First-principles data

formula	symmetry	theory	remark	formation enthalpy [eV per atom]
LaPdSi	I4_1md	PBEsol	-	-0.9
HfTi2Se6	P-31m	LDA	-	-1.2
SrPtSb	P63/mmc	PBEsol+SOC	doubtful: it includes the strain energy of another functional's geometry	-0.9
Ti3Si	Pm-3n	PBEsol	-	-0.5
Hg5S2Te3	R3m	PBEsol	-	-0.1
NaIrS2	R3m	BLYP	-	-0.7
Fe2GaB2	Cmmm	r2SCAN	-	-0.1
AuRhO2	P6_3/mmc	r²SCAN-L	-	-0.7
LiGaC	F-43m	PBEsol+D3(BJ)	-	0.1
CaCu2SiO4	I-42m	PBEsol	-	-1.9
MgBe7S5Se3	P3m1	PET-OMat-S+D3(BJ) (machine-learned potential)	-	-1.0
Bi3Sb2Se	P-3m1	WC	doubtful: it includes the strain energy of another functional's geometry	-0.1
LiIrS2	R-3m	SOGGA	-	-0.7
Na3HF2	P-3m1	LAK	doubtful: it includes the strain energy of another functional's geometry	-2.2
Ag2Al2SeS3	C2	PET-OMAD-S (machine-learned potential)	-	-0.7
ZrRuSn	P-62m	PBEsol	-	-0.6
TaTi2S5Se	P3m1	r²SCAN+D3(BJ)	-	-1.3
CdPt5P	P4/mmm	r2SCAN	-	-0.4
SrMgNI	P6_3mc	PBEsol	-	-1.0
Y2Ga3N5	Imm2	HSE06	-	-0.9
CaNiSi2	R-3m	MACE-MPA-0 (machine-learned potential)	-	-0.6
CaAl2Se4	I-42m	HSE06	doubtful: it includes the strain energy of another functional's geometry	-1.3
BaCu2Sn	R-3m	SevenNet-0 (machine-learned potential)	-	-0.3
Mg2HgZnTe2Se2	Pmm2	r2SCAN	-	-0.8